Calculated properties

crystal; symmetry; system; method; remark; result
Ni3Cu2Ga(100) slab; Cmmm, No. 65; 3.7 Å film; PBEsol; -; theoretical VBM–CBM gap 0.00 eV
LuTaO4; I41/a, No. 88; -; TASK; -; median optical excitation energy 10.35 eV
GeSi15; R3, No. 146; Sb substituting for Si (SbSi) (site 5 of 7), 1 in 30; PET-MAD-S 1.6 (machine-learned potential); -; substitutional energy 0.44 eV
NiAgSe3(010) slab; C2/m, No. 12; 17.3 Å film; MACE-MPA-0 (machine-learned potential); -; specific surface energy 0.53 J/m2
VW2CN2(11-20) slab; P-6m2, No. 187; 8.5 Å film; r²SCAN; -; specific surface energy 3.28 J/m2
ZrNiBi; F-43m, No. 216; Cu substituting for Ni (CuNi), 1 in 8; WC; doubtful: the cell may not be fully relaxed; electronic density of states near the Fermi level (within about 0.4 eV) 0.732 states/eV per atom
Cd4Hg3Se2Te5; P1, No. 1; neutral Te vacancy (VTe) (site 5 of 5), 28-atom cell, from the pure elements; PET-OMat-S (machine-learned potential); -; defect formation energy 1.20 eV
BeCd2SeTe2(010) slab; Imm2, No. 44; 8.5 Å film; HSE06; -; "mean nearest-neighbour distance 2.546 Å; distance between the top and bottom atomic planes of the slab 7.198 Å; min. internuclear distance 2.337 Å"
Y5Mo2S12; C2/m; -; PET-OMat-S (machine-learned potential); -; volume per atom 22.8 Å^3/atom
CaGeSeO6; P312, No. 149; -; MS0; -; theoretical VBM–CBM gap 3.78 eV
L21 TiCu2Al; -; -; LDA; -; electronic density of states near the Fermi level (within about 0.4 eV) 0.461 states/eV per atom
Mg6W3O14N; P1; far pair; HSE06; -; minimum N–N separation 3.585 Å
La2Co2Si; R-3m, No. 166; Mn substituting for Co (MnCo), 1 in 14; LDA; -; "electronic density of states near the Fermi level (within about 0.4 eV) 1.141 states/eV per atom; spin polarization P close to the Fermi level -3.07 %; net magnetic moment of the simulation cell (spin only) 2.585 Bohr magnetons; maximum local spin moment 2.734 Bohr magnetons"
Y5Rh2Pd; Fmmm, No. 69; neutral N interstitial defect (N_i), 32-atom cell, from the pure elements; SevenNet-l3i5 (machine-learned potential); -; defect formation energy -2.35 eV
AlBN2(100) slab; P-4m2, No. 115; 4.2 Å film; TASK; -; IP 5.41 eV
Y2Rh3Cu; R-3m; Ag substituting for Cu, 1 in 4; r²SCAN; -; substitutional energy 0.59 eV
SrCo2PAs(100) slab; I4mm, No. 107; 7.6 Å film; r²SCAN; doubtful; E_vac − EF 3.87 eV
Mg3La2Zn3(11-20) slab; R3m, No. 160; 12.5 Å film; r²SCAN; -; "mean nearest-neighbour distance 2.994 Å; distance between the top and bottom atomic planes of the slab 11.87 Å; min. internuclear distance 2.926 Å"
MgY2Te4; I41/amd, No. 141; Ag substituting for Mg (AgMg), 1 in 4; HSE06; -; "theoretical largest energy gap near the Fermi level 1.096 eV; theoretical occupied-unoccupied gap 0.000 eV"
CaPd2Sn(001) slab; Pmmn, No. 59; 10.6 Å film; r²SCAN; -; "mean nearest-neighbour distance 2.759 Å; distance between the top and bottom atomic planes of the slab 8.618 Å; min. internuclear distance 2.711 Å"
Co2Ni2GeSi3; Fmm2; (110) surface, 6.6 Å film; PBEsol; doubtful; maximum local spin moment 0.320 Bohr magnetons
Mn4Co5Pd; P4/mmm, No. 123; -; PBEsol; -; magnetization M 1.67 μB per atom
TaIr; Pmma; Ge substituting for Ir (site 1 of 2), 1 in 12; PBEsol; -; substitutional energy 0.98 eV
Si5C3; I-42m, No. 121; neutral C vacancy (VC) (site 1 of 2), 40-atom cell; r²SCAN; -; "net magnetic moment of the simulation cell (spin only) 2 Bohr magnetons; maximum local spin moment 0.094 Bohr magnetons"
CsHS; I4/m, No. 87; Sb substituting for S (SbS), 1 in 8; r²SCAN; -; "net magnetic moment of the simulation cell (spin only) 1 Bohr magnetons; maximum local spin moment 0.342 Bohr magnetons"
AgBC4N4; P-43m; Sc substituting for Ag, 1 in 4; LDA; -; "net magnetic moment of the simulation cell (spin only) 2 Bohr magnetons; maximum local spin moment 0.767 Bohr magnetons"
TaNiAl2; -; (110) film, about 8 Å thick (on the ordered crystal's own axes), with Ti for the outermost Al; r²SCAN; -; electronic density of states near the Fermi level (within about 0.2 eV) 0.753 states/eV per atom
BaZn2B2O6; P-1, No. 2; Ag substituting for Zn (AgZn), 1 in 6; PBEsol; -; "net magnetic moment of the simulation cell (spin only) 1 Bohr magnetons; maximum local spin moment 0.319 Bohr magnetons"
hedyphane (Ca2Pb3As3O12Cl); -; -; PBEsol; -; ΔHf -1.79 eV/atom
Ta3WS7Se; Cm; Cl substituting for S (site 2 of 7), 1 in 21; r2SCAN+D3(BJ); -; electronic density of states near the Fermi level (within about 0.4 eV) 0.465 states/eV per atom
IrRh2In3; Cmmm; (010) surface, 19.7 Å film; r²SCAN; -; electronic density of states near the Fermi level (within about 0.2 eV) 0.419 states/eV per atom
TiPt2Ga; Pmmn; neutral Ga vacancy, 32-atom cell; HSE06; -; electronic density of states near the Fermi level (within about 0.4 eV) 0.364 states/eV per atom